| compound | symmetry | measured | functional | remark | computed band gap [eV] |
|---|---|---|---|---|---|
| Yb2AlTaO6 | P21/c | - | HSE06 hybrid DFT | - | 2.12 |
| FeF4 | I41md | - | HSE06 hybrid DFT | - | 3.70 |
| LuAgOSe | P4bm, #100 | - | HSE06 hybrid DFT | - | 2.20 |
| chalcopyrite copper aluminium diselenide | - | band gap 2.72 eV (298 K, direct) | r²SCANh | - | 2.24 |
| delafossite LaCuO2 | R-3m | - | HSE06 hybrid DFT | - | 3.87 |
| Na<sub>7</sub>O<sub>2</sub>Cl<sub>3</sub> | I4/mmm, #139 | - | HSE06 hybrid DFT | - | 3.58 |
| Be<sub>2</sub>GeSiN<sub>4</sub> | Pm, #6 | - | r²SCANh | - | 5.83 |
| TmScTeS<sub>2</sub> | Imm2, #44 | - | r2SCAN meta-GGA | 4f levels left out | 1.64 |